Simulation summary

When CrB-type scandium monosilicide is calculated with r2SCAN (remark: not checked against measurements), the ballistic conductance per area (across the (001) plane) is 0.819 ×10¹⁵ S/m², the ballistic conductance per area (across the (100) plane) is 0.250 ×10¹⁵ S/m², the ballistic conductance per area (across the (010) plane) is 0.321 ×10¹⁵ S/m², the ballistic conductance per area (across the (110) plane) is 0.269 ×10¹⁵ S/m², the ballistic conductance per area (across the (101) plane) is 0.627 ×10¹⁵ S/m² and the ballistic conductance per area (across the (011) plane) is 0.772 ×10¹⁵ S/m².
When D019 MoIr3 (r2SCAN structure) is calculated with PBEsol, the ballistic conductance per area (across the (0001) plane) is 0.774 ×10¹⁵ S/m², the ballistic conductance per area (across the (10-10) plane) is 0.763 ×10¹⁵ S/m², the ballistic conductance per area (across the (11-20) plane) is 0.759 ×10¹⁵ S/m² and the ballistic conductance per area (across the (10-11) plane) is 0.858 ×10¹⁵ S/m².
When K3Au5In (space group Imma) (r2SCAN structure, axes a < c < b) is calculated with r2SCAN + SOC, the ballistic conductance per area (across the (001) plane) is 0.159 ×10¹⁵ S/m², the ballistic conductance per area (across the (100) plane) is 0.231 ×10¹⁵ S/m², the ballistic conductance per area (across the (010) plane) is 0.150 ×10¹⁵ S/m², the ballistic conductance per area (across the (110) plane) is 0.228 ×10¹⁵ S/m², the ballistic conductance per area (across the (101) plane) is 0.207 ×10¹⁵ S/m² and the ballistic conductance per area (across the (011) plane) is 0.157 ×10¹⁵ S/m².
We ran r2SCAN + SOC on C1 La3 Pb1 (space group Pm-3m) (r2SCAN structure) and found that its ballistic conductance per area (across the (001) plane) is 0.285 ×10¹⁵ S/m², its ballistic conductance per area (across the (110) plane) is 0.290 ×10¹⁵ S/m² and its ballistic conductance per area (across the (111) plane) is 0.293 ×10¹⁵ S/m².
We ran PBEsol on ZrPdSi (space group Pnma) (r2SCAN structure, axes b < a < c) and found that its ballistic conductance per area (across the (001) plane) is 0.0494 ×10¹⁵ S/m², its ballistic conductance per area (across the (100) plane) is 0.0507 ×10¹⁵ S/m², its ballistic conductance per area (across the (010) plane) is 0.0623 ×10¹⁵ S/m², its ballistic conductance per area (across the (110) plane) is 0.0615 ×10¹⁵ S/m², its ballistic conductance per area (across the (101) plane) is 0.0500 ×10¹⁵ S/m² and its ballistic conductance per area (across the (011) plane) is 0.0607 ×10¹⁵ S/m².
We ran r2SCAN + SOC on Pt8 Ti1 (space group I4/mmm) (remark: not checked against measurements) and found that its ballistic conductance per area (across the (001) plane) is 0.892 ×10¹⁵ S/m², its ballistic conductance per area (across the (100) plane) is 0.806 ×10¹⁵ S/m², its ballistic conductance per area (across the (110) plane) is 0.788 ×10¹⁵ S/m², its ballistic conductance per area (across the (101) plane) is 0.883 ×10¹⁵ S/m², its ballistic conductance per area (across the (111) plane) is 0.873 ×10¹⁵ S/m² and its ballistic conductance per area (mean over all planes) is 0.842 ×10¹⁵ S/m².
When Au1 Ni3 Si6 (space group R-3m) (r2SCAN structure) is calculated with r2SCAN + SOC, the ballistic conductance per area (across the (0001) plane) is 0.226 ×10¹⁵ S/m², the ballistic conductance per area (across the (10-10) plane) is 0.516 ×10¹⁵ S/m², the ballistic conductance per area (across the (11-20) plane) is 0.492 ×10¹⁵ S/m² and the ballistic conductance per area (across the (10-11) plane) is 0.514 ×10¹⁵ S/m².
When Ba1 In2 Pt1 (space group Cmcm) (r2SCAN structure, axes a < c < b) is calculated with LAK, the ballistic conductance per area (across the (111) plane) is 0.334 ×10¹⁵ S/m².
We ran HSE06 on P3 Ti4 (space group I-43d) (r2SCAN structure) and found that its ballistic conductance per area (across the (001) plane) is 0.454 ×10¹⁵ S/m², its ballistic conductance per area (across the (110) plane) is 0.444 ×10¹⁵ S/m² and its ballistic conductance per area (across the (111) plane) is 0.458 ×10¹⁵ S/m².
When Ba1 Pb1 (space group Cmcm) (r2SCAN structure, axes c < a < b) is calculated with r2SCAN + SOC, the ballistic conductance per area (across the (001) plane) is 0.156 ×10¹⁵ S/m², the ballistic conductance per area (across the (100) plane) is 0.119 ×10¹⁵ S/m², the ballistic conductance per area (across the (010) plane) is 0.0569 ×10¹⁵ S/m², the ballistic conductance per area (across the (110) plane) is 0.114 ×10¹⁵ S/m², the ballistic conductance per area (across the (101) plane) is 0.145 ×10¹⁵ S/m² and the ballistic conductance per area (across the (011) plane) is 0.148 ×10¹⁵ S/m².
We ran HSE06 on Sc2Pt3Si2 (space group Pbam) (r2SCAN structure, axes c < a < b) and found that its ballistic conductance per area (across the (001) plane) is 0.131 ×10¹⁵ S/m², its ballistic conductance per area (across the (100) plane) is 0.0660 ×10¹⁵ S/m², its ballistic conductance per area (across the (010) plane) is 0.0975 ×10¹⁵ S/m², its ballistic conductance per area (across the (110) plane) is 0.0794 ×10¹⁵ S/m², its ballistic conductance per area (across the (101) plane) is 0.117 ×10¹⁵ S/m² and its ballistic conductance per area (across the (011) plane) is 0.129 ×10¹⁵ S/m².
We ran PBEsol on Al11 La3 (space group Immm) (r2SCAN structure, axes a < b < c) and found that its ballistic conductance per area (across the (001) plane) is 0.306 ×10¹⁵ S/m², its ballistic conductance per area (across the (100) plane) is 0.302 ×10¹⁵ S/m², its ballistic conductance per area (across the (010) plane) is 0.312 ×10¹⁵ S/m², its ballistic conductance per area (across the (110) plane) is 0.305 ×10¹⁵ S/m², its ballistic conductance per area (across the (101) plane) is 0.302 ×10¹⁵ S/m² and its ballistic conductance per area (across the (011) plane) is 0.317 ×10¹⁵ S/m².
We ran r2SCAN + SOC on Cd1 Li2 Sn1 (space group Fm-3m) (r2SCAN structure) (remark: the lattice has imaginary phonons at 295 K in one or more functionals) and found that its ballistic conductance per area (across the (001) plane) is 0.507 ×10¹⁵ S/m², its ballistic conductance per area (across the (110) plane) is 0.569 ×10¹⁵ S/m² and its ballistic conductance per area (across the (111) plane) is 0.584 ×10¹⁵ S/m².
We ran LAK on Hf1 Pd1 Si1 (space group Pnma) (r2SCAN structure, axes b < a < c) (remark: its Fermi surface is small, so slight doping could change this greatly) and found that its ballistic conductance per area (across the (111) plane) is 0.0496 ×10¹⁵ S/m².
We ran PBEsol on Ge2 Ir1 Y1 (space group Immm) (r2SCAN structure, axes a < b < c) and found that its ballistic conductance per area (across the (111) plane) is 0.399 ×10¹⁵ S/m².
We ran r2SCAN on MoNi4 (space group I4/m) (r2SCAN structure) and found that its ballistic conductance per area (across the (001) plane) is 0.786 ×10¹⁵ S/m², its ballistic conductance per area (across the (100) plane) is 0.649 ×10¹⁵ S/m², its ballistic conductance per area (across the (110) plane) is 0.651 ×10¹⁵ S/m², its ballistic conductance per area (across the (101) plane) is 0.751 ×10¹⁵ S/m² and its ballistic conductance per area (across the (111) plane) is 0.727 ×10¹⁵ S/m².
When Rh2 Si1 (space group Pnma) is calculated with RPBE (remark: not checked against measurements), the ballistic conductance per area (across the (001) plane) is 0.591 ×10¹⁵ S/m², the ballistic conductance per area (across the (100) plane) is 0.505 ×10¹⁵ S/m², the ballistic conductance per area (across the (010) plane) is 0.479 ×10¹⁵ S/m², the ballistic conductance per area (across the (110) plane) is 0.484 ×10¹⁵ S/m², the ballistic conductance per area (across the (101) plane) is 0.550 ×10¹⁵ S/m² and the ballistic conductance per area (across the (011) plane) is 0.526 ×10¹⁵ S/m².
When Cu3 Ga8 Lu3 (space group Immm) (r2SCAN structure, axes a < b < c) is calculated with r2SCAN, the ballistic conductance per area (across the (111) plane) is 0.310 ×10¹⁵ S/m².
We ran r2SCAN on Ni4 Ti3 (space group R-3) (r2SCAN structure) and found that its ballistic conductance per area (across the (0001) plane) is 0.524 ×10¹⁵ S/m², its ballistic conductance per area (across the (10-10) plane) is 0.393 ×10¹⁵ S/m², its ballistic conductance per area (across the (11-20) plane) is 0.390 ×10¹⁵ S/m² and its ballistic conductance per area (across the (10-11) plane) is 0.497 ×10¹⁵ S/m².
When beta-calcium metal is calculated with LAK (remark: not checked against measurements; the lattice has imaginary phonons at 295 K in one or more functionals), the ballistic conductance per area (across the (001) plane) is 0.715 ×10¹⁵ S/m², the ballistic conductance per area (across the (110) plane) is 0.698 ×10¹⁵ S/m², the ballistic conductance per area (across the (111) plane) is 0.675 ×10¹⁵ S/m² and the ballistic conductance per area (mean over all planes) is 0.698 ×10¹⁵ S/m².
We ran r2SCAN on rock salt lutetium monosulfide (remark: not checked against measurements) and found that its ballistic conductance per area (across the (001) plane) is 0.741 ×10¹⁵ S/m², its ballistic conductance per area (across the (110) plane) is 0.815 ×10¹⁵ S/m², its ballistic conductance per area (across the (111) plane) is 0.843 ×10¹⁵ S/m² and its ballistic conductance per area (mean over all planes) is 0.803 ×10¹⁵ S/m².
We ran HSE06 on Ti2AlN MAX phase (remark: not checked against measurements) and found that its ballistic conductance per area (across the (0001) plane) is 0.472 ×10¹⁵ S/m², its ballistic conductance per area (across the (10-10) plane) is 0.508 ×10¹⁵ S/m², its ballistic conductance per area (across the (11-20) plane) is 0.509 ×10¹⁵ S/m², its ballistic conductance per area (across the (10-11) plane) is 0.521 ×10¹⁵ S/m² and its ballistic conductance per area (mean over all planes) is 0.529 ×10¹⁵ S/m².
When spinel CuRh2S4 (space group Fd-3m) (r2SCAN structure) is calculated with r2SCAN, the ballistic conductance per area (across the (001) plane) is 0.263 ×10¹⁵ S/m², the ballistic conductance per area (across the (110) plane) is 0.291 ×10¹⁵ S/m² and the ballistic conductance per area (across the (111) plane) is 0.309 ×10¹⁵ S/m².
When Pt5Al3 (space group Pbam) (r2SCAN structure, axes c < a < b) is calculated with r2SCAN, the ballistic conductance per area (across the (001) plane) is 0.342 ×10¹⁵ S/m², the ballistic conductance per area (across the (100) plane) is 0.313 ×10¹⁵ S/m², the ballistic conductance per area (across the (010) plane) is 0.443 ×10¹⁵ S/m², the ballistic conductance per area (across the (110) plane) is 0.353 ×10¹⁵ S/m², the ballistic conductance per area (across the (101) plane) is 0.334 ×10¹⁵ S/m² and the ballistic conductance per area (across the (011) plane) is 0.367 ×10¹⁵ S/m².
When Fe3C-type Pd3Si (r2SCAN structure, axes c < a < b) is calculated with r2SCAN + SOC, the ballistic conductance per area (across the (111) plane) is 0.237 ×10¹⁵ S/m².
When ZrCo2Si2 (space group I4/mmm) (r2SCAN structure) is calculated with PBEsol, the ballistic conductance per area (across the (001) plane) is 0.765 ×10¹⁵ S/m², the ballistic conductance per area (across the (100) plane) is 0.515 ×10¹⁵ S/m², the ballistic conductance per area (across the (110) plane) is 0.502 ×10¹⁵ S/m², the ballistic conductance per area (across the (101) plane) is 0.559 ×10¹⁵ S/m² and the ballistic conductance per area (across the (111) plane) is 0.529 ×10¹⁵ S/m².
When palladium monoselenide (space group P42/m) (r2SCAN structure) is calculated with LAK (remark: its Fermi surface is small, so slight doping could change this greatly; it has a gap, or nearly one, in some functional, so may be no metal), the ballistic conductance per area (across the (001) plane) is 0.00729 ×10¹⁵ S/m², the ballistic conductance per area (across the (100) plane) is 0.00644 ×10¹⁵ S/m², the ballistic conductance per area (across the (110) plane) is 0.00645 ×10¹⁵ S/m², the ballistic conductance per area (across the (101) plane) is 0.00676 ×10¹⁵ S/m² and the ballistic conductance per area (across the (111) plane) is 0.00663 ×10¹⁵ S/m².
When dizirconium silicide (space group I4/mcm) is calculated with LAK (remark: not checked against measurements), the ballistic conductance per area (across the (001) plane) is 0.510 ×10¹⁵ S/m², the ballistic conductance per area (across the (100) plane) is 0.282 ×10¹⁵ S/m², the ballistic conductance per area (across the (110) plane) is 0.280 ×10¹⁵ S/m², the ballistic conductance per area (across the (101) plane) is 0.446 ×10¹⁵ S/m², the ballistic conductance per area (across the (111) plane) is 0.409 ×10¹⁵ S/m² and the ballistic conductance per area (mean over all planes) is 0.376 ×10¹⁵ S/m².
We ran r2SCAN on In4 Pb1 Sr3 (space group Cmcm) (r2SCAN structure, axes a < b < c) and found that its ballistic conductance per area (across the (111) plane) is 0.114 ×10¹⁵ S/m².
When Sn2 Ta1 (space group Fddd) (r2SCAN structure, axes a < b < c) is calculated with PBEsol, the ballistic conductance per area (across the (111) plane) is 0.421 ×10¹⁵ S/m².
When CsCl-type LuHg (space group Pm-3m) (r2SCAN structure) is calculated with PBEsol, the ballistic conductance per area (across the (001) plane) is 0.549 ×10¹⁵ S/m², the ballistic conductance per area (across the (110) plane) is 0.639 ×10¹⁵ S/m² and the ballistic conductance per area (across the (111) plane) is 0.672 ×10¹⁵ S/m².
We ran PBEsol on Lu4NiGa12 (space group Im-3m) (r2SCAN structure) and found that its ballistic conductance per area (across the (001) plane) is 0.224 ×10¹⁵ S/m², its ballistic conductance per area (across the (110) plane) is 0.225 ×10¹⁵ S/m² and its ballistic conductance per area (across the (111) plane) is 0.229 ×10¹⁵ S/m².